According to DFT (PBEsol), Al1 Ga1 (space group R-3m, #166) has a volume of 17 Å^3/atom.

At the TM level, CoB (space group Cmcm) shows a N(E) within ~0.2 eV of EF of 0.354 states/eV per atom and a ⟨vF⟩ of 3.124 10⁵ m/s.

At the optB86b-vdW level, YSeF (space group Pnma) (remark: doubtful: it includes the strain energy of another functional's geometry) shows an E_form of -3.0 eV per atom.

At the WC level, Au1 H1 K2 (space group R-3m, #166) shows a volume of 28 Å^3/atom.

According to DFT (PBEsol), B1 F5 Na2 (space group I41/amd, #141) has an E_form of -2.9 eV per atom.

At the DFT (r2SCAN) level, Al2BP2As (space group P3m1) (-1.5% biaxial strain in the (10-10) plane) shows a unit-cell parameter c of 9.080 Å, a D_calc of 3.111 g/cm3, an average nearest-neighbor distance of 2.171 Å, a minimum first-shell distance around P of 1.954 Å, a longest P bond length in the first coordination shell of 2.328 Å and a lattice strain Δd/d0 of the (10-10) planes of 0.926 %.

According to hybrid DFT (HSE06), Ba1 Cu1 La2 (space group P4mm, #99) has a N(E) within ~0.2 eV of EF of 1.224 states/eV per atom, a ⟨vF⟩ of 2.676 10⁵ m/s, a polycrystalline shear modulus in the Voigt-Reuss-Hill approximation of 11.64 GPa, a VRH Young's modulus of 29.70 GPa, an elastic stiffness constant C11 of 43.28 GPa and an elastic stiffness constant C12 of 9.91 GPa.

At the GW (G₀W₀@HSE06) level, Ag1 Al1 S1 Te1 (space group I212121, #24) shows a calculated band gap Eg of 2.3 eV.

At the DFT (PBEsol) level, Mg1 Sb2 Si1 (space group Pna21, #33) shows a calculated lowest direct band-gap energy E_dir of 0.968 eV.

At the DFT (r2SCAN) level, Al2 As6 Ga5 Sb1 (space group R3m, #160) (uniaxial strain ∥ [11-20]: +1%) shows a volume of 24 Å^3/atom.

According to r2SCAN+rVV10, LuLaN2 (space group R-3m) has an E_form of -1.8 eV per atom.

At the DFT (PBEsol) level, Hg4 Mg1 S1 Te4 (space group Imm2, #44) (remark: without LO-TO splitting) shows a top zone-centre optical mode of 313 cm⁻¹.

According to DFT (PBEsol), Ge1 Ni1 O3 (space group R3c, #161) (remark: not the ground state) has a lowest q = 0 optical phonon frequency ν_opt (minus sign if imaginary) of 187.2 cm⁻¹.

According to PET-MAD-S 1.6 (machine-learned potential), Rb1 Zn5 (space group P6/mmm, #191) has an elastic stiffness constant C44 of 24.95 GPa, a ν (Hill average) of 0.325, a polycrystalline longitudinal elastic wave velocity vl of 3.314 km s⁻¹, an aggregate shear-wave velocity VS of 1.687 km s⁻¹ and a Debye temperature (elastic) of 208.0 K.

At the OFR2 level, LaCd2 (space group Fd-3m) shows a N(E) within ~0.2 eV of EF of 0.628 states/eV per atom.

According to hybrid DFT (HSE06), Cr1 Ir3 (space group Pm-3m, #221) (remark: doubtful) has a calculated band gap Eg of 0.0 eV.